DFT results

- Ga3AgSr2Ge4 (space group P-4m2, No. 115), neutral vacant gallium site (VGa) (5-fold site), 30 atoms per supercell, pure elements as reference: HSE06 (remark: doubtful: it includes the strain energy of another functional's geometry) E_form 0.6 eV
- Sn3In3Au3Pd (space group P3m1, No. 156), neutral vacant tin site (VSn) (4-fold site), 30 atoms per supercell, pure elements as reference: HSE06 (remark: doubtful: it includes the strain energy of another functional's geometry) E_form 1.1 eV
- Pd4MgBa2Sb3 (space group P-4m2, No. 115), neutral antimony-on-palladium antisite defect (SbPd) (site 1 of 3), 40 atoms per supercell, pure elements as reference: r²SCAN+SOC E_form 1.6 eV
- Zn4P6N12Se (space group I-43m), neutral N vacancy, 46-atom cell, from the pure elements: SevenNet-0 (machine-learned potential) E_form 3.1 eV
- WTi3O8 (space group Immm), neutral Ti vacancy (site 2 of 2), 36-atom cell, from the pure elements: PBEsol (remark: doubtful) E_form 4.0 eV
- BaSi2 (barium disilicide) (space group P4332, No. 212), neutral silver interstitial (Ag_{i}), 48-atom supercell, Ba-rich conditions: HSE06 (remark: doubtful: it includes the strain energy of another functional's geometry) E_form 2.6 eV
- GaS (gallium(II) sulfide) (space group Pnnm, No. 58), neutral vacant gallium site (VGa), 64-atom supercell, S-rich conditions: SCAN+rVV10 (remark: doubtful: it includes the strain energy of another functional's geometry) E_form 1.9 eV
- Al2Ru3Ti (space group P4/mmm, No. 123), neutral aluminum-on-ruthenium antisite defect (AlRu) (next to 8 Al), 24 atoms per supercell, pure elements as reference: rMS-RPBEl (remark: doubtful: it includes the strain energy of another functional's geometry) E_form 0.2 eV
- Ag14SnGe (space group Amm2), neutral Ag vacancy (site 4 of 7), 32-atom cell, from the pure elements: r2SCAN E_form 0.7 eV
- Mn2YbGe2 (space group I4/mmm, No. 139), neutral vacant ytterbium site (VYb), 25 atoms per supercell, pure elements as reference: AM05 (remark: doubtful: it includes the strain energy of another functional's geometry) E_form 3.6 eV
- Cs3H2Br (space group P-3m1), neutral Cs vacancy (next to 6 H), 24-atom cell, from the pure elements: PBEsol E_form 2.8 eV
- Al2CuPd (space group P4/mmm, No. 123), neutral copper-on-palladium antisite defect (CuPd), 32 atoms per supercell, pure elements as reference: TM E_form 1.4 eV
- Co3Fe (space group P4/nmm, No. 129), neutral vacant cobalt site (VCo) (next to 9 Co and 5 Fe), 32-atom supercell, Fe-rich conditions: r²SCAN+rVV10 E_form 1.9 eV
- MgHfTi2O7 (space group C2), neutral Li interstitial, 33-atom cell, from the pure elements: r2SCAN E_form -0.7 eV
- Sr4MoVO8 (space group Cmmm), neutral Sr interstitial, 28-atom cell, from the pure elements: PBEsol (remark: doubtful) E_form 4.0 eV
- Pt3Ir3Ti2 (space group Pmmm, No. 47), neutral iridium-on-platinum antisite defect (IrPt) (next to 6 Ir, 2 Pt and 4 Ti), 32 atoms per supercell, pure elements as reference: SOGGA (remark: doubtful: it includes the strain energy of another functional's geometry) E_form 0.1 eV
- CoCr2B2 (space group P4/mbm, No. 127), neutral vacant cobalt site (VCo), 40 atoms per supercell, pure elements as reference: HSE06 (remark: doubtful: it includes the strain energy of another functional's geometry) E_form 2.5 eV
- Al2CoTi2 (space group I4mm, No. 107), neutral titanium-on-cobalt antisite defect (TiCo), 25 atoms per supercell, pure elements as reference: r²SCAN+rVV10 E_form 1.7 eV
- Sn2Pd6Te (space group P-62m, No. 189), neutral palladium-on-tin antisite defect (PdSn), 27 atoms per supercell, pure elements as reference: HSE06 (remark: doubtful: it includes the strain energy of another functional's geometry) E_form 1.2 eV
- Co7Hf4Ge3Si3 (space group R3m, No. 160), neutral vacant hafnium site (VHf) (12-fold site), 34 atoms per supercell, pure elements as reference: SevenNet-0 (machine-learned potential) E_form 3.3 eV
- Ni4FeMn5 (space group P4/m, No. 83), neutral iron-on-manganese antisite defect (FeMn) (8-fold site), 30 atoms per supercell, pure elements as reference: HSE06 (remark: doubtful: it includes the strain energy of another functional's geometry) E_form 0.2 eV
- Sn2In6AgAu7 (space group Pmm2, No. 25), neutral native indium interstitial (In_{i}), 32 atoms per supercell, pure elements as reference: r²SCAN+SOC (remark: doubtful: it includes the strain energy of another functional's geometry) E_form 1.2 eV
- Ba2LaFeO6 (space group Fm-3m), neutral Ba vacancy, 30-atom cell, from the pure elements: r²SCAN+rVV10 (remark: not the ground state; doubtful: it includes the strain energy of another functional's geometry) E_form 9.2 eV
- Co2Rh (space group Fd-3m, No. 227), neutral vacant cobalt site (VCo), 24-atom supercell, Co-rich conditions: MACE-MPA-0 (machine-learned potential) E_form 0.8 eV
- BiNiAu (space group F-43m, No. 216), neutral gold-on-bismuth antisite defect (AuBi), 24 atoms per supercell, pure elements as reference: PBEsol E_form 1.0 eV
- CuNi3Y2 (space group P63/mmc, No. 194), neutral copper-on-yttrium antisite defect (CuY), 36 atoms per supercell, pure elements as reference: optB88-vdW (remark: doubtful: it includes the strain energy of another functional's geometry) E_form 0.2 eV
- GaNb4C2 (space group R-3m, No. 166), neutral vacant niobium site (VNb) (site 2 of 2), 28 atoms per supercell, pure elements as reference: r2SCAN E_form 3.3 eV
- BeK2GeTe4 (space group I-4, No. 82), neutral vacant tellurium site (VTe), 32 atoms per supercell, pure elements as reference: r2SCAN E_form 1.2 eV
- LiIr2AgO6 (space group R3), neutral Ag-on-Li antisite, 40-atom cell, from the pure elements: r²SCAN-L (remark: doubtful: it includes the strain energy of another functional's geometry) E_form 3.9 eV
- PdNaPS4 (space group Fmmm, No. 69), neutral phosphorus-on-sulfur antisite defect (PS), 28 atoms per supercell, pure elements as reference: PBEsol E_form 1.6 eV
- SnAl3IrY3Ge (space group P3, No. 143), neutral iridium-on-aluminum antisite defect (IrAl), 27 atoms per supercell, pure elements as reference: MACE-MPA-0 (machine-learned potential) E_form -0.1 eV
- MoRu3Ni4 (space group Cm), neutral B interstitial, 24-atom cell, from the pure elements: PET-OMat-S (machine-learned potential) E_form 0.4 eV